Crystal	Symmetry	Theory	Volume [Å3/atom]
Zr6MnTe2	P-62m	r²SCAN+rVV10	21.4